Computed values

Compound, Space group, Method, Result
Mn2Fe5AlB2, P4/mbm, r²SCAN, magnetisation 0.34 T; spin polarisation at Fermi level 99 %
Pa6CCl15, I4mm, r²SCAN+rVV10, magnetisation 0.059 T
Yb2O2(CN2), P-3m1, r²SCAN, magnetisation 0.25 T
Cs3AgCa2F9, C2/m, r²SCAN, magnetisation 0.043 T